Computed values

According to r2SCAN, Ru2RhCoAl4 (space group R3m) has a density of states N(E) averaged over approximately EF ± 0.2 eV of 0.350 states/eV per atom. According to r2SCAN, CaAlAsO(11-20) (space group P63mc) (3.9 Å film) has an IP of 4.97 eV.